DFT results

a-In-Ga-Zn-O with an In:Ga:Zn atomic ratio of 3:1:2 / r2SCAN (remark: a learned potential made the glass) / percentage of O atoms with coordination number 3: 36 % / percentage of O atoms with coordination number 4: 64 % / percentage of O atoms with coordination number 5: 0 %